| compound | system | theory | remark | result |
|---|---|---|---|---|
| nitrogen substituting for oxygen in amorphous InGaZnO4 with a low density of 5.24 g/cm³ | original O-site coordination: Ga, Zn and In at 1.83, 1.98 and 2.05 Å, respectively | r2SCAN meta-GGA | a learned potential made the glass; not checked against measurements, and a related check on crystals missed; the RPA puts such levels lower in energy; one site in one model | transition level below conduction band (+1/-1) 1.14 eV |
| Ge–O bond breaking by HBr(aq) in the oxide of SiGe modeled as a Ge(OH)3-OSiH3 cluster | 1 M pre-complexed etchant, +3 explicit H2O, associative route | ωB97M-V/SMD//B3LYP-D4 | this method missed its lab check | Gibbs energy of the reactant complex relative to the separated reactants (25 °C) 16.2 kJ/mol; Gibbs energy of the intermediate relative to the separated reactants (adduct, 25 °C) 41.5 kJ/mol; Gibbs energy of the second transition state relative to the separated reactants (Ge-O breaks, 25 °C) 43.4 kJ/mol; Gibbs energy of the product complex relative to the separated reactants (25 °C) 25.7 kJ/mol |
| Mo(321) with adsorbed MoOF2 | - | r2SCAN+rVV10//rev-vdW-DF2 | the same calculation in rev-vdW-DF2 missed its lab check on binding energies; some starts fell apart, so it may be short-lived | harmonic free energy of adsorption at 10 Pa (200 °C) -4.28 eV; harmonic free energy of adsorption at 10 Pa (300 °C) -3.98 eV; harmonic free energy of adsorption at 10 Pa (400 °C) -3.68 eV |
| alpha-cristobalite SiO2(101) with 4.9 surface NH2 sites/nm² | reaction N-H* + SiMe3(NMe2) → N-SiMe3* + HNMe2 (SiMe3(NMe2) = (dimethylamino)trimethylsilane), 1.63 nm² of surface per supercell | r2SCAN+rVV10 | this method missed its lab check on barriers; the slab has a lower form; the surface is metastable, as it has a lower form | activation barrier (from the adsorbed state) 1.32 eV; transition-state energy (relative to the separated reactants) 0.66 eV |
| vacant O site at the 180° domain wall lying in the (010) plane of the polar o-phase (Pca2₁) of HfO2 | no sign change of the tetragonal X2⁻ mode, polar layers in register, net charge +1, defect at fractional position (0.25, 0.75, 0.25) of the nonpolar parent, O site with CN = 3, wall area 53 Å² per defect | r2SCAN on r2SCAN+rVV10 geometries | not checked against measurements; a lower form on the path isn't counted; uncorrected for its images' field, which can attract the wall | binding energy to the wall (positive if they attract) 0.074 eV |
| first transition state of Y-O bond breaking in the aqueous etching of Y2O3 by HF (modeled with the YF2(H2O)-OY(OH)2(H2O) cluster) | 3 further explicit waters, etchant at 1 mol/L, a path on which the metal first binds the new group; at this point: Y-F forms | B3LYP-D4/C-PCM | - | Y-O distance (bond to the leaving group) 2.254 Å; magnitude of the imaginary frequency 111 cm-1; Y-F distance (forming bond) 2.966 Å; angle between the forming bond and the bond to the leaving group 76 degrees |
| diamond cubic Si | nearest-neighbor H_i–N_i pair, global-minimum configuration found for each charge state | HSE06 hybrid DFT | - | relaxation volume (charge 0) 13.8 Å³; slope of the formation energy with tensile biaxial strain in the (001) plane (charge 0, minimum over orientations) -110 meV/%; slope of the formation energy with tensile biaxial strain in the (001) plane (charge 0, maximum over orientations) -105 meV/%; slope of the formation energy with tensile strain under uniaxial stress along [110] (charge 0, minimum over orientations) -113 meV/%; slope of the formation energy with tensile strain under uniaxial stress along [110] (charge 0, maximum over orientations) 11 meV/% |
| gas-phase reaction SiF3(NEtMe) → SiF3(NHMe) + C2H4 | - | r2SCAN-D4//PBE0-D3(BJ) | not checked against measurements | activation enthalpy at 298 K (one step) 286.3 kJ/mol |
| N2O on the Ru(0001) surface covered by one monolayer of H occupying fcc threefold hollows | associative (non-dissociative) adsorption at 0.99 nm⁻² | rev-vdW-DF2 | not checked against measurements | adsorption energy (negative if bound) -0.16 eV |
| formation of the NH2⁻ fragment ion from gas-phase Ta(NH2)3⁻ by neutral loss of Ta(NH2)2 | - | ωB97M-V//ωB97X-D3(BJ) | not checked against measurements; more diffuse functions might bind the anion more; the ion is at best metastable | dissociation energy at 0 K 3.48 eV |
| a 2-atom In cluster on bare NiSi(010), in the setting Pnma, whose b is the shortest axis | lowest form found, unreacted with the surface | RPBE | the same calculation in r2SCAN+rVV10 missed its lab check; the thin slab distorts; the surface is metastable, as it has a lower form | binding energy per atom against isolated adatoms (positive if bound) -0.07 eV; energy to detach one atom as an isolated adatom -0.14 eV; binding energy per atom against free atoms (positive if bound) 2.56 eV |
| a-In–Ga–Zn–O with cation ratio In:Ga:Zn = 1:2:1 | O atom (bonded to 1 In, 1 Ga and 1 Zn; 2.21 Å from the defect) at an O vacancy (charge +2; the missing O was bonded to 1 In and 2 Ga; nearest metals Ga at 2.0 Å, In at 2.4 Å, Ga at 2.6 Å, Zn at 2.6 Å and In at 3.2 Å) | HSE06 on r2SCAN geometries | such values missed their lab check; a learned potential made the glass; includes a lasting rearrangement of the glass | quadrupole coupling C_Q of ¹⁷O 6.36 MHz |
| the gas-phase dissociation SiMe3(NHSiMe3)⁺ → SiMe2(NHSiMe3) + CH3⁺ | - | ωB97M-V//ωB97X-D3(BJ) | not checked against measurements | dissociation energy at 0 K 5.48 eV |
| gas-phase reaction Zn(OEt)2 + NH3 → Zn(NH2)(OEt) + EtOH | - | PBE0-D3(BJ) | - | magnitude of the transition state's imaginary frequency 1093 cm-1; N-H distance in the transition state (breaking bond) 1.313 Å; Zn-O distance in the transition state (breaking bond) 2.037 Å; O-H distance in the transition state (forming bond) 1.198 Å; Zn-N distance in the transition state (forming bond) 1.951 Å |
| O-loss channel forming CoH⁻ in DEA to gaseous Co(O)H | - | B2GP-PLYP-D3(BJ)//ωB97X-D3(BJ) | not checked against measurements; a ground state's spin is unsure | thermochemical threshold energy at 0 K 3.93 eV |
| tetragonal (P4mm) KNbO3(001) sandwiched between short-circuited Ag(001) electrodes | 16 cation planes thick, ending in NbO2 below and KO above, fcc Ag strained to fit the film, abrupt single-domain model, polarized toward the top interface, planes counted from the interface that the polarization points away from | r2SCAN+rVV10 | not checked against measurements | mean cation Bader charge in cation plane 7 2.83 e; mean cation Bader charge in cation plane 8 0.83 e; mean cation Bader charge in cation plane 9 2.83 e; mean cation Bader charge in cation plane 10 0.83 e; mean cation Bader charge in cation plane 11 2.83 e; mean cation Bader charge in cation plane 12 0.83 e |
| bare W(110) surface | reaction MoOCl4 → MoOCl3* + Cl* at a full inhibitor layer of (dimethylamino)trimethylsilane (bound by SiMe3(NMe2) → SiC5H14N* + ½ H2; 2.0 per nm²), 1.48 nm² of surface per supercell | r2SCAN+rVV10 | the inhibitors move aside, over an unknown barrier | Bader charge of the reacting Mo atom at the transition state 1.24 e; Bader charge of the reacting Cl atom at the transition state -0.63 e |
| the reaction 1/2 Co2(CO)8(g) → Co(s) + 4 CO(g) | - | optB88-vdW//rev-vdW-DF2 | this method missed its lab check, putting depositions too far uphill | electronic reaction energy 3.13 eV; reaction free energy with each gas at 1 bar (200 °C) 0.47 eV; reaction free energy with each gas at 1 bar (300 °C) -0.04 eV; reaction free energy with each gas at 1 bar (400 °C) -0.53 eV |
| gas-phase ion-pair formation e⁻ + SbH2(OMe) → SbH(OMe)⁺ + H⁻ + e⁻ | - | ωB97M-V//ωB97X-D3(BJ) | not checked against measurements | thermochemical threshold energy at 0 K 9.68 eV |
| isolated system of one neutral nitrogen atom and one neutral osmium atom | lowest-energy electronic state found | scalar-relativistic r2SCAN | - | energy of the next electron configuration found above the lowest (1.1 Å apart) 0.60 eV; energy of the next electron configuration found above the lowest (1.2 Å apart) 0.13 eV; energy of the next electron configuration found above the lowest (1.3 Å apart) 0.19 eV; energy of the next electron configuration found above the lowest (1.4 Å apart) 0.41 eV; energy of the next electron configuration found above the lowest (1.5 Å apart) 0.56 eV |
| single B-for-Ta substitution 4.0 Å under the terminating Al plane of Al3Ta(110) | B moves off-site on relaxation | RPBE on rescaled rev-vdW-DF2 geometries | the same calculation in rev-vdW-DF2 missed its lab check on pure metals | substitution energy (B taken from gaseous BH3 minus 3/2 H2, Ta returned to solid Ta) 2.30 eV |
| amorphous Ga2O3 | 15 O atoms (those within 4 Å of the defect) at an O vacancy holding one H (charge -1; as H on metal; the missing O was bonded to 3 Ga; nearest metals Ga at 1.7 Å, Ga at 1.9 Å, Ga at 2.2 Å, Ga at 2.7 Å and Ga at 3.2 Å) | r2SCAN meta-GGA | not checked against measurements; a learned potential made the glass; metals trap two of the electrons, and in HSE06 such forms are almost never as stable as charge +1; without the cell's charged background, about 0.2 eV higher per unit of positive charge | mean initial-state O 1s binding-energy shift (relative to the same atoms without the defect) -0.19 eV |
| slab model of the monoclinic ZrO2 (-111) surface (P21/c, free-standing, 6 cation layers) | bare, doped with 2 N for O and 1 O vacancy per 44 Å² cell, dopants in the outermost cation layer | one-shot HSE06 on r2SCAN+rVV10 orbitals and geometries | not checked against measurements | solution energy (taking up NH3 and giving off H2O) 2.470 eV per N |
| hydroxylated rutile SnO2(110), with 4.7 terminal OH and 4.7 bridging OH per nm² | band of the bend of OH bonded to two Sn (the lower in wavenumber of 2 such; 6 modes per cell), computational cell 1.3 nm² in area | r2SCAN+rVV10 | such values missed their lab check in r2SCAN+rVV10 | harmonic wavenumber (intensity-weighted mean) 1037 cm-1; harmonic wavenumber with D in place of H 758 cm-1 |